Computed values

Ta5Nb5Mn2 [Pmmm] was studied in LDA, where its N(E) within ~0.4 eV of EF equals 1.047 states/eV per atom. AlIrO4 [I4_1md] (under an applied pressure of 5 GPa) was studied in r2SCAN, where its N(E) within ~0.4 eV of EF equals 0.294 states/eV per atom. Within PBEsol, CuMg3O4 [R-3m] is found to have a N(E) within ~0.4 eV of EF of 0.332 states/eV per atom, a spin polarization ratio near the Fermi energy of -92.65 % and a maximum local spin moment of 0.608 μ_B. Zr2Ti5C3N4 [R3m] was studied in r2SCAN, where its N(E) within ~0.4 eV of EF equals 0.307 states/eV per atom. Cu3Pt9Al4 [Amm2] was studied in r2SCAN, where its N(E) within ~0.4 eV of EF equals 0.335 states/eV per atom. La3Ag2NiGa2Sn [Cm] was studied in r²SCAN+rVV10, where its N(E) within ~0.4 eV of EF equals 0.612 states/eV per atom and its energy relative to the Amm2 ordering equals 3.714 meV atom⁻¹. AlPt2 [Pmma] (ε_biax = +3% in the (001) plane) was studied in TASK, where its N(E) within ~0.4 eV of EF equals 0.241 states/eV per atom. MoNb2S8Ta [P-6m2] (uniaxially strained by +4.5% along [1-100], zero transverse strain) was studied in rev-vdW-DF2, where its N(E) within ~0.4 eV of EF equals 0.542 states/eV per atom, its ΔE vs. the undeformed cell equals 20.47 meV atom⁻¹ and its longitudinal stress in uniaxial tension (+) or compression (−) equals 7.539 GPa. PbPr2Sc2O7 [I4/mmm] was studied in PBEsol, where its N(E) within ~0.4 eV of EF equals 0.981 states/eV per atom, its spin polarization ratio near the Fermi energy equals 97.49 % and its maximum local spin moment equals 1.872 μ_B. C10H4Bi2S2 [P2_1/c] (ε_biax = +1% in the (001) plane) was studied in rVV10, where its N(E) within ~0.4 eV of EF equals 0.111 states/eV per atom, its ΔE vs. the undeformed cell equals 0.563 meV atom⁻¹ and its mean in-plane stress (negative in compression) equals 0.624 GPa. CoCr6Nb2NiTi2 [P2/m] was studied in HSE06, where its N(E) within ~0.4 eV of EF equals 0.813 states/eV per atom. Fe2Pd5Pt2 [C2/m] (magnetic moments reversed on every other (110) plane) was studied in OFR2, where its N(E) within ~0.4 eV of EF equals 1.022 states/eV per atom and its maximum local spin moment equals 3.206 μ_B.